Simulation summary

## α-cristobalite SiO2(101) with 4.9 single silanols per nm², C atom (in C6H19N3Sb; bonded to 3 H and N; C-N 1.45 Å; one of 4 alike) of reacted Sb(NMe2)3 (turned into C6H19N3Sb (with H from the slab, on O)), coverage 0.61 per nm²
PBEsol ΔSCF on r2SCAN+rVV10 geometries results
remark: its lab check passed, but had no case like this; other products may be lower; less sure, as electrons probably drifted into a level that the hole pulls down
C 1s binding energy (referenced to the vacuum level of the adsorbate-free surface, calibrated to one measured line): 291.35 eV

## amorphous Al2O3 with 7.2 OH per nm², C atom (bonded to 3 H and N; one of 2 alike) of intact adsorbed HNMe2, coverage 0.90 per nm²
HSE06 ΔSCF on r2SCAN+rVV10 geometries results
remark: one small patch, and a learned potential made the glass; the surface is metastable, as it has a lower form
C 1s binding energy (referenced to the vacuum level of the adsorbate-free surface, calibrated to one measured line): 291.49 eV

## adsorbate-free Mo(110), C atom (bonded to 3 H and C) of intact adsorbed MeCHO, adsorbed at an areal density of 0.89/nm²
r2SCAN ΔSCF on r2SCAN+rVV10 geometries results
C 1s core-level binding energy relative to E$_{F}$ (calibrated against one experimental peak): 284.69 eV

## (2×2)-O/Ru(0001) (0.25 ML, hcp hollow), C atom (bonded to H, 2 C and Ru; C-C 1.41 Å, C-Ru 2.25 Å; one of 6 alike) of intact adsorbed (benzene)(1,3-cyclohexadiene)ruthenium, adsorbed at an areal density of 0.99/nm²
PBEsol ΔSCF on r2SCAN+rVV10 geometries results
remark: its lab check passed, but had no case like this
C 1s core-level binding energy relative to E$_{F}$ (calibrated against one experimental peak): 285.00 eV

## adsorbate-free Cu(111), C atom (bonded to 2 H, and to 3 Cu of the surface) of intact adsorbed CH2, adsorbed at an areal density of 1.14/nm²
RPBE ΔSCF on r2SCAN+rVV10 geometries results
C 1s core-level binding energy relative to E$_{F}$ (calibrated against one experimental peak): 282.72 eV

## bare Si(100), with buckled dimers (p(2×2)), C atom (bonded to 3 H and C) of intact adsorbed EtSH, coverage 0.85 per nm²
r2SCAN ΔSCF on r2SCAN+rVV10 geometries results
remark: its lab check passed, but had no case like this; at best metastable, as a reacted form is lower
C 1s binding energy (referenced to the vacuum level of the adsorbate-free surface, calibrated to one measured line): 290.51 eV

## HfO$_{2}$($\bar{1}$11) (monoclinic, hydroxylated, 2.3 terminal OH nm⁻² + 2.3 bridging OH nm⁻²), C atom (in C7H11HfN; bonded to 3 H and N; one of 2 alike) of the adsorbed product of the step O-H* + O-Hf(C5H5)(NMe2)2* → (O)2Hf(C5H5)(NMe2)* + HNMe2 (earlier: HfCp(NMe2)3 binds at O-H and loses NMe2 as HNMe2), adsorbed at an areal density of 0.76/nm²
r2SCAN ΔSCF on r2SCAN+rVV10 geometries results
remark: its lab check passed, but had no case like this; the product may have lower forms
C 1s binding energy (referenced to the vacuum level of the adsorbate-free surface, calibrated to one measured line): 290.37 eV

## bare amorphous InGaZnO4, C atom (in C4H10Al; bonded to 2 H, C and Al; C-C 1.53 Å, C-Al 1.97 Å) of reacted AlEt3 (split into C4H10Al (on O) and C2H5 (on Ga)), coverage 0.86 per nm²
HSE06 ΔSCF on r2SCAN+rVV10 geometries results
remark: its lab check passed, but had no case like this; one small patch, and a learned potential made the glass; other products may be lower
C 1s binding energy (referenced to the vacuum level of the adsorbate-free surface, calibrated to one measured line): 288.75 eV

## Ir(111), with a quarter layer of O in fcc hollows (2×2), C atom (in C2H5Zn; bonded to 2 H, C and Zn) of reacted ZnEt2 (split into C2H5Zn (on Ir) and C2H5 (on Ir)), coverage 0.98 per nm²
PBEsol ΔSCF on r2SCAN+rVV10 geometries results
remark: its lab check passed, but had no case like this; other products may be lower
C 1s core-level binding energy relative to E$_{F}$ (calibrated against one experimental peak): 282.96 eV